First-principles data

r2SCAN meta-GGA predicts that SnGe2SiSe8 in No. 81 has a calculated band gap of 2.02 eV. As measured, unstrained Cu2ZnSiTe4 (tetragonal, I-42m) has a band gap of 1.47 eV. M06-HF predicts that stannite-type Cu2ZnSiTe4 (+0.8% biaxial strain in the (001) plane) has a calculated band gap of 5.77 eV.